DFT results

Within PBE0, KSc(SO4)2 (C2) is found to have a magnetization M of 0.00 μB/atom.